First-principles data

Formula & System & Method & Remark & log10 of the surface reaction rate constant in s⁻¹, starting from the adsorbed state, at 800 °C & log10 of the surface reaction rate constant in s⁻¹, starting from the adsorbed state, at 1000 °C \\
\hline
Cl-covered Si(001)-2×1, strained by +3.0% in its plane & reaction SiCl2(g) + Cl* → SiCl3* (insertion in a surface bond) at a surface Si atom, surface supercell of 2.51 nm² & transition-state theory on HSE06-D3(BJ)//r2SCAN+rVV10 & not checked against measurements & 10.3 & 10.5 \\